DFT results

harmonic transition-state theory on r²SCAN+rVV10//rev-vdW-DF2 run on reaction Si(CH3)(OC(CF3)(CHC(CF3)(O)))* → hfac* + SiCH3* on Ru(0001), hfac: hexafluoroacetylacetonate (remark: the same calculation in rev-vdW-DF2 missed its lab check on barriers) finished: log10(k_1/s⁻¹), forward step, T = 200 °C = 9.1, log10(k_1/s⁻¹), forward step, T = 300 °C = 9.8, log10(k_1/s⁻¹), forward step, T = 400 °C = 10.2, log10 of the reverse rate coefficient in s⁻¹ per surface site at 300 °C, for unit coverages of the reacting species = 8.7
harmonic transition-state theory on RPBE//rev-vdW-DF2 run on reaction Mo(N(CH3)2)3* → Mo(N(CH3)2)2* + N(CH3)2* on Mo(321) finished: log10(k_1/s⁻¹), forward step, T = 200 °C = 13.0, log10(k_1/s⁻¹), forward step, T = 300 °C = 13.1, log10(k_1/s⁻¹), forward step, T = 400 °C = 13.1, log10 of the reverse rate coefficient in s⁻¹ per surface site at 300 °C, for unit coverages of the reacting species = -2.7